First-principles data

According to r2SCAN meta-GGA, a neutral H interstitial in Zr3TiN4 (I4/mmm) (32-atom cell) has a largest shift of a host atom of 0.157 Å.

At the r2SCAN meta-GGA level, a neutral native copper interstitial (Cu_i) in FrCu3S2 (P-3m1) (36-atom cell) shows a largest shift of a host atom of 0.392 Å.

According to r2SCAN meta-GGA, a neutral Li interstitial in ScIn2CrS6 (R3) (40-atom cell) has a largest shift of a host atom of 0.288 Å.

At the r2SCAN meta-GGA level, a neutral H interstitial in MgLaPdSi2 (I-4m2) (25-atom cell) shows a largest shift of a host atom of 0.082 Å.

According to r2SCAN meta-GGA, the neutral hydrogen interstitial (H_i) in YLuTa2O8 (C2) (24-atom cell) has a largest shift of a host atom of 0.313 Å.

At the r2SCAN+rVV10 level, the neutral helium interstitial (He_i) in W3MoSe2Te6 (P3m1) (36-atom cell) shows a largest shift of a host atom of 0.251 Å.

According to r2SCAN meta-GGA, a neutral Al interstitial in Pt3Cu2Al10 (C2/m) (45-atom cell) has a largest shift of a host atom of 0.200 Å.

At the r2SCAN meta-GGA level, a neutral N interstitial in MgRhSi2 (Cmcm) (32-atom cell) shows a largest shift of a host atom of 0.354 Å.

At the HSE06 hybrid DFT level, a neutral native oxygen interstitial (O_i) in SrSnO3 (C222_1) (40-atom cell) shows a largest shift of a host atom of 0.755 Å.

According to r2SCAN meta-GGA, a neutral native gallium interstitial (Ga_i) in LiGaAs2O7 (C2) (33-atom cell) has a largest shift of a host atom of 1.738 Å.

According to r2SCAN meta-GGA, a neutral native hafnium interstitial (Hf_i) in HfNi2Si3 (C2/m) (48-atom cell) has a largest shift of a host atom of 0.389 Å.

At the r2SCAN meta-GGA level, a neutral Sb interstitial in In3Al3P4Sb2 (P1) (48-atom cell) shows a largest shift of a host atom of 1.101 Å.

At the HSE06 hybrid DFT level, a neutral native beryllium interstitial (Be_i) in Be2Zn3SSe4 (I-4m2) (50-atom cell) shows a largest shift of a host atom of 0.979 Å.

At the r2SCAN meta-GGA level, a neutral F interstitial in MgCd3SeTe3 (P3m1) (32-atom cell) shows a largest shift of a host atom of 0.684 Å.

According to HSE06 hybrid DFT, the neutral hydrogen interstitial (H_i) in Be2La2O5 (C2/c) (36-atom cell) has a largest shift of a host atom of 0.252 Å.

At the r2SCAN meta-GGA level, a neutral O interstitial in Pd6AgSb (P4/mmm) (32-atom cell) shows a largest shift of a host atom of 0.424 Å.